First-principles data

DFT-r2SCAN gives beta-FeSO4 a calculated smallest direct gap of 1.11 eV.

Experimentally, InSb (F-43m) has a formation enthalpy of -30.5 kJ/mol, or -0.158 eV/atom (298.15 K). vdW-DF3-opt2 gives InSb an E_f of -0.07 eV per atom.